{"compound": "amorphous SiO2 with 4.1 OH per nm²", "system": "band of the O-H stretch of hydrogen-bonded OH bonded to Si (one mode per cell) at the reacting site after the step O-H* + O-HfI3* → (O)2HfI2* + HI (earlier: HfI4 binds at O-H and loses I as HI), 1.5 nm² cell", "method": "PBEsol", "remark": "not checked against measurements; one small patch, and a learned potential made the glass; the product may have lower forms; rough, from few k-points", "IR intensity per cell summed over both in-plane directions [km/mol]": 1900}